First-principles data

1. ZrZnIn (C2/m): r2SCAN meta-GGA spectral position of the reflectivity minimum 400 nm, R_min at the reflectivity dip 41 %
2. Rh7Te (Fm-3m): r2SCAN meta-GGA second-order elastic constant C11 369 GPa, second-order elastic constant C12 188 GPa, second-order elastic constant C44 143 GPa
3. Na3Pu4O12 (P-1): r2SCAN meta-GGA electron effective mass m* 7.60 m0
4. HfZr3O8 (P-1): r2SCAN meta-GGA electron density-of-states effective mass 2.7 m0, 300 K effective density of conduction-band states NC 1.1e+20 per cm³, energy of the next conduction band above the lowest one 0.21 eV, mh 2.5 m0, density-of-states mass md* for holes 4.0 m0, effective density of states in the valence band at room temperature 2e+20 per cm³
5. LaLuCu2O2S2 (P4mm): r2SCAN meta-GGA energy above the convex hull 50 meV/atom, cohesive energy (E_coh) 5.66 eV per atom, density 7.09 g/cc
6. ZrPd5As (P4/mmm): r2SCAN meta-GGA B0 166 GPa
7. Li4MnV3(PO4)4 (Pm): r2SCAN+U electron effective mass m* 0.62 m0
8. NaAg(CO3)2 (R-3): r2SCAN meta-GGA closest C–O contact distance 1.28 Å, closest Ag–O contact distance 2.20 Å, closest Na–O contact distance 2.35 Å
9. FeCoRuAl (F-43m): r2SCAN meta-GGA cell volume per atom 12.4 Å³/atom
10. NaClO4 (Pnma): r2SCAN with spin–orbit coupling energy separation of the spin-split valence bands 0.00 meV, valence-band spin-splitting strength αv 0.00 eV Å, spin splitting ΔCB 0.00 meV, spin-splitting parameter α of the conduction band 0.00 eV Å
11. K6YbBr8 (Fm-3m): HSE06 hybrid DFT computed smallest direct gap 2.78 eV, computed band-gap energy (incl. SOC) 2.14 eV, computed lowest direct bandgap including spin-orbit interaction 2.14 eV
12. CaEuTe2 (R-3m): r2SCAN+rVV10 centroid of the occupied Te 5p PDOS (EF = 0) -3.20 eV